Simulation summary

Si(111) slab with H atoms on the remaining surface sites, band of the bend of SiH bonded to two Cl and Si (2 modes per cell) at the reacting site after the step SiH2Cl2(g) → SiHCl2* + H* (at two neighbouring top atoms (bare Si and bare Si)), simulation cell of 1.2 nm² by rev-vdW-DF2 (remark: the product may have lower forms) => intensity-weighted centroid of the harmonic frequencies 735 cm-1
alpha-cristobalite SiO₂ (101) surface carrying 4.9 × 10¹⁴ single silanols/cm², band of the torsion of OH bonded to Si (the lower in wavenumber of 2 such; one mode per cell) at the reacting site after the step O-H* + SiPh(OMe)3 → O-SiPh(OMe)2* + MeOH, simulation cell of 1.6 nm² by DFT (PBEsol) (remark: such values missed their lab check in r2SCAN+rVV10; the product may have lower forms; less sure, as it couples to atoms that were held) => harmonic normal-mode frequency 693 cm-1